{"formula": "orthorhombic C3GePb3Sn", "sg": "Amm2", "xc": "BEEF-vdW", "volume [Å³ per atom]": 22.3}
{"formula": "orthorhombic intermetallic RuIr5", "sg": "Cmmm", "case": "+1% (001) biaxial strain", "xc": "MS1", "theoretical band gap [eV]": 0.00}